Computed values

Formula	Space group	System	Functional	Remark	Result
Ba2CaTe3	P-3m1	(10-11) surface, ending in half a plane of Te over Ba, Te and Ca, from the bulk band edges	HSE06	-	VBM depth below vacuum 5.03 eV
monoclinic hafnia	-	calcium–copper complex (Ca_Hf–Cu_i)	HSE06	-	E_bind ((Ca_Hf-Cu_i)^• from Ca_Hf′ + Cu_i^••, isolated defects minus complex) 1.59 eV; E_bind ((Ca_Hf-Cu_i)^× from Ca_Hf′′ + Cu_i^••, isolated defects minus complex) 1.40 eV; E_bind ((Ca_Hf-Cu_i)′ from Ca_Hf′′ + Cu_i^•, isolated defects minus complex) 0.78 eV; E_bind ((Ca_Hf-Cu_i)′′′ from Ca_Hf′′ + Cu_i′, isolated defects minus complex) 0.11 eV
Mg3TeO6	R-3	interstitial Te	r²SCAN with HSE06 band edges	further charges may be stable	unpaired-spin count for q = +4 0.00; unpaired-spin count for q = +3 1; unpaired-spin count for q = +2 0.00
Cu3SbS4	Pmn2_1, #31	(010) facet, terminated by CuSbS over S	r2SCAN	-	direction-averaged surface stress (tensile positive) 1.3 N/m
cubic ZIS	Fd-3m, #227	indium antisite on the zinc site (In_Zn)	HSE06	-	(+/0) defect level above the top of the valence band 2.35 eV; (+/0) defect level below the bottom of the conduction band 0.01 eV
Ca3Cu2Zn2P4	P-3m1, #164	(0001) facet, terminated by Zn over P	r2SCAN	-	Δz of surface Zn (positive away from the slab center) -0.23 Å
alpha-quartz germania	-	hafnium–hydrogen complex (Hf_Ge–H_i)	r2SCAN	the host may rearrange around Hf_Ge–H_i(-1)	metastable (0/-) defect level above the top of the valence band 2.99 eV
MgBeO2	Pna2_1, #33	nitrogen dopant on an oxygen site (N_O), on the 4a site, fractional coordinates 0.11, 0.15, 0.43	r²SCAN with HSE06 band edges	-	FWHM at 300 K of the luminescence from electron capture by a centre of charge 0 0.85 eV
samsonite (Ag4MnSb2S6)	-	(001) facet, terminated by S over Sb, from the bulk band edges	HSE06	-	VBM depth below vacuum 5.92 eV
Hf3Si2	P4/mbm, #127	Ga in dilute solid solution	r2SCAN	it replaces Si	solution energy referenced to the solute chemical potential at saturation 0.14 eV; change in volume on solute incorporation 2.6 Å³ per solute atom
In4Sb3As	P-43m, #215	Mn in dilute solid solution	r²SCAN+rVV10	it replaces In; with a chemical potential of -0.4 eV for the replaced atom	impurity solution energy relative to its pure element 0.30 eV
Fe2VSe4	C2/m	-	r2SCAN	-	average volume per atom 20.5 A^3/atom
Ta2O3(TeO3)2	P2_1/c, #14	interstitial oxygen (O_i), at the defect's most favorable μ limit	r²SCAN with HSE06 band edges	further charges may be stable	E_form (E_F at midgap) 2.10 eV
β-silicon nitride	-	carbon–magnesium complex (C_N–Mg_Si)	HSE06	C_N–Mg_Si(+3) can rearrange into a lower defect; C_N–Mg_Si can rearrange into a lower defect	E_bind (Fermi energy at the valence band edge, isolated defects minus complex) 1.48 eV
Y4GeO8	Pnma	interstitial Ge	r²SCAN with HSE06 band edges	further charges may be stable	(4+/2+) defect level above the top of the valence band 2.31 eV; (4+/2+) defect level below the bottom of the conduction band 2.69 eV; (2+/0) defect level above the top of the valence band 2.82 eV; (2+/0) defect level below the bottom of the conduction band 2.18 eV
lithium hafnate (Li2HfO3)	C2/c, #15	hydrogen interstitial (H_i), at the defect's most favorable μ limit	r²SCAN with HSE06 band edges	-	E_form (E_F at midgap) 0.92 eV